{"formula": "P21/c monoclinic phase of Hf0.5Zr0.5O2 with C dopants occupying 12.5% of cation sites", "case": "fully relaxed, single Hf14Zr14C4O64 SQS", "xc": "DFT-LDA", "remark": "not checked against measurements", "⟨ε∞⟩": 4.76}